First-principles data

Crystal  Case  Theory  Remark  Mean static electronic polarizability [Å³]
gaseous AlBrI  name: bromoiodoaluminium  ωB97M-V without VV10//ωB97X-D3(BJ)  not checked against measurements  13.6
gaseous AlCl2  name: aluminium dichloride  ωB97M-V without VV10//ωB97X-D3(BJ)  not checked against measurements  8.96
gaseous ZrCl2I  name: dichloroiodozirconium  ωB97M-V without VV10//ωB97X-D3(BJ)  not checked against measurements  15.8
gaseous SbO2Br  name: bromodioxoantimony  ωB97M-V without VV10//ωB97X-D3(BJ)  not checked against measurements  9.90
gaseous MnF4  name: manganese tetrafluoride  ωB97M-V without VV10//ωB97X-D3(BJ)  not checked against measurements  5.17
gaseous HfH2F2  name: difluorodihydridohafnium  ωB97M-V without VV10//ωB97X-D3(BJ)  not checked against measurements  6.18
gaseous Co(EtCp)  name: (ethylcyclopentadienyl)cobalt  ωB97M-V without VV10//ωB97X-D3(BJ)  not checked against measurements  15.3
gaseous SeCl(SMe)  name: chloro(methanethiolato)selenium  ωB97M-V without VV10//ωB97X-D3(BJ)  not checked against measurements  11.8
gaseous MoCpH(CO)  name: carbonyl(cyclopentadienyl)hydridomolybdenum  ωB97M-V without VV10//ωB97X-D3(BJ)  not checked against measurements  16.2
gaseous HSO2  name: hydridodioxosulfur  ωB97M-V without VV10//ωB97X-D3(BJ)  not checked against measurements  4.36
gaseous BiH3  name: bismuth trihydride  ωB97M-V without VV10//ωB97X-D3(BJ)  not checked against measurements  7.52
gaseous Ir(EtCp)(C2H4)  name: (ethylcyclopentadienyl)(ethylene)iridium  ωB97M-V without VV10//ωB97X-D3(BJ)  not checked against measurements  20.3
gaseous GeCl(NMe2)2  name: chlorobis(dimethylamido)germanium  ωB97M-V without VV10//ωB97X-D3(BJ)  not checked against measurements  18.3
gaseous Ru(OMe)2  name: dimethoxoruthenium  ωB97M-V without VV10//ωB97X-D3(BJ)  not checked against measurements  11.6
gaseous As(iPr)Cl2  name: dichloro(isopropyl)arsine  ωB97M-V without VV10//ωB97X-D3(BJ)  not checked against measurements  14.5
gaseous MoO(OEt)  name: ethoxooxomolybdenum  ωB97M-V without VV10//ωB97X-D3(BJ)  not checked against measurements  12.0